Simulation summary

transition state for diffusion of O into the Al-terminated γ-TiAl(110) surface, indices of the four-atom cell, the most weakly bound atom of an adsorbed layer of 10.2 O atoms/nm² (7 per cell), with the others left on the surface, between its most stable site up to 2.15 Å deep and that 2.15 to 5 Å deep
functional: rev-vdW-DF2
O vibrational frequency (lower of two transverse modes, frozen lattice): 357 cm-1
higher of the two O vibrational frequencies perpendicular to the path (host atoms fixed): 583 cm-1

Ge(100)-(2×1) with each dimer carrying SH on one atom and H on the other, SH always on the same side of the row, reaction S-H* + WF6 → S-WF5* + HF (first ligand exchange), 1.28 nm² cell
functional: transition-state theory on r2SCAN+rVV10
remark: this method missed its lab check on barriers
log10(rate/s⁻¹) per free site from the gas at 1 Torr, 100 °C: -7.6
log10(rate/s⁻¹) per free site from the gas at 1 Torr, 200 °C: -6.0
log10(rate/s⁻¹) per free site from the gas at 1 Torr, 300 °C: -5.0
log10(rate/s⁻¹) per free site from the gas at 1 Torr, 400 °C: -4.2
common logarithm of the rate constant in s⁻¹ for the adsorbed reactant to cross the barrier at 100 °C: -0.8
common logarithm of the rate constant in s⁻¹ for the adsorbed reactant to cross the barrier at 200 °C: 1.6